We ran r2SCAN meta-GGA on monoclinic Mg4Rh2IrAu (C2/m) and found that its density of states within about 0.4 eV of the Fermi energy is 0.346 states/eV per atom.
When In3AlGa2P6 (Cm) is calculated with PET-MAD-S 1.6 (machine-learned potential), the ΔHf is -0.46 eV atom⁻¹.
When the (101) facet of tetragonal Hf2Ge (I4/mcm) (thickness t = 8.2 Å) is calculated with DFT (PBEsol), the work function is 3.66 eV.
When a bismuth-for-silicon substitution (BiSi) in monoclinic Cu3Si (C2/m) (1 out of 8) is calculated with HSE06 hybrid DFT, the energy of substitution is 1.23 eV.
We ran DFT (PBEsol) on tetragonal YRhBi2 (P4/nmm) and found that its density of states within about 0.4 eV of the Fermi energy is 0.641 states/eV per atom.
When the (0001) facet of hexagonal MoPt3Pd3 (P63/m) (thickness t = 4.5 Å) is calculated with HSE06 hybrid DFT (remark: doubtful: it includes the strain energy of another functional's geometry), the surface energy σ is 1.81 J m⁻².
When trigonal Sc4C2F3 (P-3m1) is calculated with DFT-LDA, the density of states within about 0.2 eV of the Fermi energy is 0.332 states/eV per atom.
We ran DFT (PBEsol) on neutral lithium in an interstitial position (Li_i) in monoclinic Cu2Ti3O8 (C2/m) (26-atom supercell, elemental reference states) (remark: not the ground state) and found that its formation energy E_f is -3.19 eV.